Q: What does HSE06+D3(BJ) give for AsSeBr (P3m1)?
A: The electron effective mass is 0.37 m_e.

Q: What does BEEF-vdW give for tetragonal Pb5S2Se3 (I4/mmm)?
A: The electron effective mass is 0.16 m_e.

Task: estimate the r²SCAN+D3(BJ)-ATM result for orthorhombic Cu2Na2SSe (Amm2).
Answer: electron effective mass 0.31 m_e

Task: estimate the DFT (LDA) result for trigonal HfLi2I6 (P-31m).
Answer: electron effective mass 1.65 m_e

Task: estimate the GAM result for trigonal Sc2O2Se (P-3m1).
Answer: electron effective mass 0.85 m_e

Q: What does DFT (PBEsol) give for tetragonal Sr2GeSiN4 (I-4)?
A: The electron effective mass is 0.32 m_e.

Q: What does TASK give for orthorhombic Mg3Ba2O5 (Immm)?
A: The electron effective mass is 0.65 m_e.

Q: What does DFT (PBEsol) give for orthorhombic Zn3Mg2S4Se (Imm2)?
A: The electron effective mass is 0.18 m_e.

Q: What does PBEsol+U give for trigonal CoLaPoO6 (P312)?
A: The electron effective mass is 0.92 m_e.

Q: What does LAK give for hexagonal LaFrS2 (P63/mmc)?
A: The electron effective mass is 0.58 m_e.

Task: estimate the TPSS result for orthorhombic BeGePAs (I212121).
Answer: electron effective mass 0.33 m_e

Q: What does DFT (r2SCAN) give for TaV3Pt4Al4 (P-43m) (remark: doubtful: the gap is so narrow that the bands may be inverted)?
A: The electron effective mass is 0.19 m_e.

Q: What does DFT (PBEsol) give for BaSr2Al4O9 (R-3m)?
A: The electron effective mass is 0.50 m_e.

Task: estimate the DFT (r2SCAN) result for Na4SrP2 (R-3m).
Answer: electron effective mass 0.16 m_e

Q: What does DFT (LDA) give for monoclinic Pb2SrK2Se4 (C2/m)?
A: The electron effective mass is 0.28 m_e.

Q: What does DFT (PBEsol) give for tetragonal InCu2BSe4 (I-4)?
A: The electron effective mass is 0.08 m_e.